Calculated properties

formula, symmetry, functional, remark, enthalpy of formation [eV per atom]
Nb2Ru3Co, R-3m, DFT-r2SCAN, -, -0.05
Mg3AgGa2Al3, P-62m, rev-vdW-DF2, -, -0.14
NbMoCu6, P4/mmm, DFT (LDA), doubtful: it includes the strain energy of another functional's geometry, 0.22
In3Al2P2As3, R3m, DFT-r2SCAN, -, -0.47